the reaction RhCp(CO)2(g) + 23/12 O2(g) → Rh(s) + 2/3 CpH(g) + 5/3 CO2(g) + 2 CO(g) + 1/2 H2O(g) by ωB97M(2) with measured sublimation enthalpies (remark: the same calculation in ωB97M-V missed its lab check) => reaction enthalpy at 298 K -7.35 eV
reaction Mo(PhMe)2(g) + 14 O2(g) → Mo(s) + 14 CO2(g) + 8 H2(g) by ωB97M(2) with measured sublimation enthalpies (remark: the same calculation in ωB97M-V missed its lab check) => reaction enthalpy at 298 K -58.22 eV
reaction Ru(tmm)(CO)3(g) + 5/2 HCHO(g) → Ru(s) + 2 C2H4(g) + 11/2 CO(g) + 3/2 H2(g), tmm: trimethylenemethane by ωB97M(2) with measured sublimation enthalpies (remark: the same calculation in ωB97M-V missed its lab check) => reaction enthalpy at 298 K 2.12 eV